DFT results

Within MACE-MPA-0 (machine-learned potential), Sc10CoRu (space group P-1) is found to have a K_0 of 57 GPa.
Within PBEsol, La₂CrAlO₆ (space group P4/mmm) (cell parameters taken from Ac₂CrAlO₆) is found to have a K_0 of 163 GPa.
Within PET-OMat-S+D3(BJ) (machine-learned potential), FeO₄ (space group I-42m) is found to have a K_0 of 8 GPa.
Within r²SCAN, LaKF₄ (space group P4/mmm) is found to have a K_0 of 60 GPa.
ordered CdSe₀.₅Te₀.₅ (space group P3m1) was studied in SG4, where its K_0 equals 45 GPa.
Within PBEsol, Ti2FeIr (space group P4/mmm) is found to have a K_0 of 218 GPa.
Zr4PdSi4 (space group C2/m) was studied in PET-OMat-S (machine-learned potential), where its K_0 equals 141 GPa.
Within PET-OMAD-S (machine-learned potential), Li₂MoS₄ (space group Fd-3m) is found to have a K_0 of 41 GPa.
Ca₂ZrO₂Se₂ (space group I4/mmm) was studied in HSE06, where its K_0 equals 81 GPa.
In₄GaPAs₄ (space group Imm2) was studied in PBEsol, where its K_0 equals 60 GPa.
Within MACE-MPA-0 (machine-learned potential), HfRh₄Ag₂Si (space group P4/mmm) is found to have a K_0 of 188 GPa.
Cu₃PSe₄ (space group I-42m) was studied in vdW-DF3-opt1, where its K_0 equals 74 GPa.
Within PET-MAD-S 1.6 (machine-learned potential), Pd7Hg (space group Fm-3m) is found to have a K_0 of 159 GPa.
Within r²SCAN, B2 NiTi (space group Pm-3m) (at 16 GPa) is found to have a K_0 of 237 GPa. In experiments on NiTi (B2, Pm-3m) at ambient pressure, the bulk modulus is 140 GPa.
PdAuSb₄ (space group P4/mmm) was studied in PET-OMat-S (machine-learned potential), where its K_0 equals 75 GPa.
CrCo₄Ga₃ (space group P4/mmm) was studied in PET-OMat-S (machine-learned potential), where its K_0 equals 177 GPa.
Within r²SCAN, YbAg₂P₂ (space group P-3m1) is found to have a K_0 of 83 GPa.
Within PET-OMAD-S (machine-learned potential), MgZr₆Al (space group Cmmm) (Cmmm atomic arrangement) is found to have a K_0 of 83 GPa.
Within PET-OMat-S (machine-learned potential), Cr₂Fe₂PtNi₃ (space group I4mm) is found to have a K_0 of 172 GPa.
Sc₂ZrNiCu₂Al₃ (space group Amm2) was studied in PBEsol, where its K_0 equals 119 GPa.
Within r²SCAN+D3(BJ), beta-ZrNBr is found to have a K_0 of 54 GPa.
HgZn6Se7 (space group R3m) was studied in r²SCAN, where its K_0 equals 62 GPa.
Within PET-OMat-S (machine-learned potential), PbHgS₂ (space group P3m1) is found to have a K_0 of 43 GPa.
Within PET-OMat-S (machine-learned potential), NbPd₃Zn₂ (space group P4/mmm) is found to have a K_0 of 154 GPa.